First-principles data

- NaCd2InBr6 (R3): r2SCANh volume 30.7 Å³/atom